Calculated properties

crystal	system	functional	remark	segregation energy relative to the same defect in bulk CuAl2 (negative = favourable) [eV]
diffusion of the pair of substitutional S and a vacancy on Al sites along the (112)[1-10] symmetric tilt grain boundary in θ-CuAl2	-	PBEsol	not checked against measurements; the defect's lowest form includes an antisite, and might come apart	-1.10
diffusion of the interstitial N along the coincidence interface of Al-terminated θ-CuAl2(001) with TiN(001)	matched at 1:4 surface cells, rotated by 0°, TiN strained by 0.3% and 0.3%	RPBE	the same calculation in r2SCAN missed its lab check; an idealized interface	0.04